DFT results

With r²SCAN, we obtain for Sr3In4Sn4 [Immm] a states at the Fermi level of 0.36 per eV per atom.
With r²SCAN, we obtain for monoclinic YPdF7 [P21/c, no. 14] a field gradient Vzz (Y) of -5.61 ×10²¹ V/m² and a field gradient's asymmetry (Y) of 0.23.
With r2SCAN+U, we obtain for MnCr2MoO8 [Cmmm] an electrons per atom (filled shells, O 2p) of 4.9 and a band centre from the Fermi level (filled shells, O 2p) of -3.89 eV.
Calculations on tetragonal Ca4CdO5 [I4/m, no. 87] with r²SCAN yield an electron density of states mass of 0.42 m_e, an effective density of conduction states at 300 K of 6.9e+18 per cm³, a distance to the next conduction band of 2.38 eV, a hole mass of 2.0 m_e, a hole density of states mass of 8.8 m_e and an effective density of valence states at 300 K of 6.6e+20 per cm³.
With r2SCAN shifted to the HSE06 gap, we obtain for trigonal ordered NaTaSe0.5S1.5 [P3m1, no. 156] a refractive index at long wavelengths of 3.19, an electronic permittivity of 10.2, a refractive index at 589 nm of 4.37, a birefringence at long wavelengths of 0.749, a birefringence at 589 nm of 1.760 and an onset of direct absorption at 1 per μm of 1.80 eV.
With r²SCAN, we obtain for tetragonal HfZr2In [P4/mmm, no. 123] a wavelength (dip in reflectance) of 440 nm and a reflectance (dip in reflectance) of 47 %.
With r²SCAN, we obtain for tetragonal ScMgRh4In2 [P4/mmm, no. 123] an interband ε2 (3 eV) of 12 and an interband ε2 (5 eV) of 8.3.
With r²SCAN, we obtain for monoclinic Ba2Ir2Ge2B [C2/m, no. 12] a formation energy of -0.72 eV per atom.
Calculations on rhombohedral ordered Zn3In0.25Ga1.75 [R-3m, no. 166] with r²SCAN yield a states at the Fermi level of 0.31 per eV per atom.
With r²SCAN, we obtain for AgZnCr4Se8 [F-43m] a net magnetic moment of 0.80 μB per atom.
With r²SCAN, we obtain for hexagonal Mg6AgIn [P-6m2, no. 187] (remark: metallic, and in good metals electrons carry most of the heat) a bulk over shear modulus of 1.90, a longitudinal sound speed of 4.75 km/s, a transverse sound speed of 2.64 km/s, a mean sound speed of 2.94 km/s, a Debye temperature of 318 K and a minimum lattice thermal conductivity of 0.74 W/(m K).
With r2SCAN+rVV10, we obtain for tetragonal Cs4FeSe4 [P42/nmc, no. 137] a mean electron effective mass of 3.10 electron masses.